First-principles data

Task: estimate the DFT-r2SCAN result for Pb<sub>4</sub>SnS<sub>3</sub>Se<sub>2</sub> (Imm2, no. 44).
Answer: atomic volume 27.4 Å³ per atom

Q: What does DFT-PBEsol give for AlB<sub>2</sub> (P6/mmm, no. 191)?
A: The room-temperature resistivity is 3.6 uOhm cm.

Measurements on PbSe (clausthalite, Fm-3m) at ambient pressure find a density of 8.1 g/cm³ (288 K). Measurements on PbSe (cubic, Fm-3m) at ambient pressure find a = 6.125 Å.
Q: What does DFT-HSE06 give for rock-salt PbSe (Fm-3m) (at 2 GPa)?
A: The cell parameter a is 6.097 angstrom, the density is 8.386 g/cm3, the nearest-neighbor distance averaged over all atoms is 3.049 angstrom, the shortest Pb nearest-neighbour distance is 3.049 angstrom, the longest Pb–neighbour distance in the first coordination sphere is 3.049 angstrom and the ΔV/V<sub>0</sub> is -3.568 %.

Q: What does DFT-r2SCAN give for Zn<sub>6</sub>S<sub>3</sub>Te<sub>2</sub>Se (C2, no. 5)?
A: The orientationally averaged electronic relative permittivity ε<sub>r</sub>,∞ is 6.469 and the direction-averaged n(0) is 2.543.

Task: estimate the GW (G0W0@PBE) result for Rb3PSe4 (I-43m) (on the lattice of Rb3SbSe4).
Answer: calculated band gap 3.43 eV

Q: What does DFT-PBEsol give for W2SiGe (P2/m)?
A: The atomic volume is 14.8 Å³ per atom.

Q: What does DFT-r2SCAN give for SnPbGe2 (Pmc21) (+0.8% biaxial strain in the (001) plane)?
A: The atomic volume is 30.6 Å³ per atom.

Q: What does HSEsol give for MgYZn2Ga (I-4m2)?
A: The electronic DOS in a window of about ±0.2 eV centered on the Fermi energy is 0.385 states/eV per atom.

Task: estimate the DFT-HSE06 result for VBiO5 (C2/c) (+0.75% biaxial strain in the (001) plane).
Answer: calculated min. direct gap 2.292 eV

Task: estimate the PET-OMAD-S (machine-learned potential) result for Mg<sub>3</sub>Y<sub>6</sub>Al<sub>2</sub>In (Immm, no. 71) (+1.5% shear deformation between [010] and [001]) (remark: without LO-TO splitting).
Answer: top zone-centre optical mode 247 cm^-1

Experimentally, Ta2O5 (phase not stated) at ambient pressure has an electronic permittivity of 4.84 (from refractive index squared) and a refractive index of 2.28 (at 400 nm).
Q: What does DFT-r2SCAN give for Ta<sub>2</sub>O<sub>5</sub> (C2/m, no. 12) (P = 9 GPa)?
A: The frequency of the lowest Γ-point optical mode (negative values denote imaginary frequencies) is -141.6 cm^-1, the orientationally averaged electronic relative permittivity ε<sub>r</sub>,∞ is 4.897 and the direction-averaged n(0) is 2.213.

Task: estimate the DFT-HSE06 result for BaAgN<sub>2</sub> (P4/mmm, no. 123) (keeping the BaAgO<sub>2</sub> lattice).
Answer: calculated band gap 0.00 eV

Task: estimate the DFT-HSE06 result for Ta<sub>2</sub>CrRu (P4/mmm, no. 123).
Answer: Θ<sub>D</sub> (elastic) 404.5 K

When AlN (P63mc) is measured, the thermal conductivity is 285 W/(m K) (300 K).
Task: estimate the DFT-r2SCAN result for AlN (F-43m, no. 216).
Answer: orientation-averaged phonon thermal conductivity at 300 K 314.9 W/mK and direction-averaged lattice contribution to the thermal conductivity at 300 K with every element isotopically pure 315.5 W/mK

Task: estimate the DFT-r2SCAN result for LiAgIn<sub>2</sub>Se<sub>2</sub>S<sub>2</sub> (C2, no. 5).
Answer: heat of formation -0.83 eV/atom

Q: What does DFT-PBEsol give for In<sub>7</sub>NSb<sub>6</sub> (R3m, no. 160)?
A: The electronic DOS in a window of about ±0.4 eV centered on the Fermi energy is 0.155 states/eV per atom.

Task: estimate the PET-OMat-S (machine-learned potential) result for PBiO<sub>5</sub> (C2/c, no. 15).
Answer: atomic volume 14.5 Å³ per atom

Q: What does DFT-HSE06 give for Zn<sub>3</sub>S<sub>2</sub>Te (P3m1, no. 156) (biaxially strained by -1.5% in the (0001) plane, cell otherwise fixed)?
A: The calculated band gap is 1.26 eV.

In the lab, ZnO (P63mc) shows a refractive index of 2.02.
Q: What does HSE06+BSE give for B1 ZnO?
A: The refractive index at 589 nm including excitonic effects is 2.241.

Q: What does r²SCAN+D3(BJ)-ATM give for Sr<sub>2</sub>MgTeO<sub>6</sub> (C2/m, no. 12)?
A: The atomic volume is 12.3 Å³ per atom.

Task: estimate the DFT-PBEsol result for SrPdMnSiGe (C2, no. 5).
Answer: electronic DOS in a window of about ±0.4 eV centered on the Fermi energy 0.607 states/eV per atom, electron spin polarization in an energy window around E<sub>F</sub> 3.47 %, highest Γ-point phonon frequency of the simulation cell 325.0 cm^-1, max. atomic spin moment m<sub>s</sub> 2.964 μ_B and enthalpy of mixing ΔH<sub>mix</sub> from the I-4m2 end members SrPdMnGe<sub>2</sub> and SrPdMnSi<sub>2</sub> 0.283 meV/atom

Q: What does DFT-r2SCAN give for RbGeSbBr<sub>6</sub> (P312, no. 149)?
A: The heat of formation is -1.06 eV/atom.

Q: What does EAM (force field) give for Mg<sub>4</sub>CuAg<sub>3</sub>Al<sub>4</sub> (P2/m, no. 10)?
A: The v<sub>t</sub> (polycrystal) is 2.487 km s⁻¹ and the Θ<sub>D</sub> (elastic) is 315.8 K.

Q: What does DFT-r2SCAN give for RbGeAs (P3m1, no. 156)?
A: The hole eff. mass (directional harmonic avg.) is 0.252 m_0.

Task: estimate the CAM-B3LYP result for Pb<sub>3</sub>TeO<sub>4</sub>I<sub>2</sub> (Amm2, no. 38).
Answer: atomic volume 23.4 Å³ per atom

Task: estimate the PET-OMat-S (machine-learned potential) result for Sr<sub>3</sub>S<sub>2</sub>Se (P-3m1, no. 164).
Answer: second-order elastic constant C<sub>44</sub> 35.90 GPa, Voigt-Reuss-Hill Poisson ratio ν<sub>VRH</sub> 0.226, longitudinal wave velocity of the polycrystalline aggregate 4.677 km s⁻¹, v<sub>t</sub> (polycrystal) 2.784 km s⁻¹ and Θ<sub>D</sub> (elastic) 298.7 K

Q: What does DFT-r2SCAN give for HfV<sub>5</sub>W<sub>2</sub> (I4/mmm, no. 139)?
A: The basal-plane resistivity due to electron-phonon scattering at 300 K is 25.55 uOhm cm, the phonon-limited electrical resistivity ρ<sub>c</sub> at 300 K is 25.02 uOhm cm, the EPC constant λ is 1.166 and the electron mean free path (EMFP) at 300 K is 2.211 nm.

Task: estimate the GAM result for ScCoH<sub>6</sub> (R-3m, no. 166).
Answer: calculated band gap 0.24 eV

Q: What does MS-PBEl give for Hf<sub>2</sub>Ta<sub>2</sub>C<sub>3</sub>N (Pmmm, no. 47)?
A: The atomic volume is 11.6 Å³ per atom.

Q: What does DFT-HSE06 give for Cu<sub>2</sub>Ag (P-3m1, no. 164)?
A: The atomic volume is 14.1 Å³ per atom.

Q: What does DFT (LDA) give for Mn3SnAs (P-4m2)?
A: The atomic volume is 17.0 Å³ per atom.

Q: What does DFT-HSE06 give for Y3PdLiAg (I4/mmm)?
A: The electronic DOS in a window of about ±0.4 eV centered on the Fermi energy is 0.619 states/eV per atom, the highest Γ-point phonon frequency of the simulation cell is 330.4 cm^-1 and the enthalpy of mixing ΔH<sub>mix</sub> from the P4/mmm end members Y<sub>3</sub>PdAg<sub>2</sub> and Y<sub>3</sub>PdLi<sub>2</sub> is -19.34 meV/atom.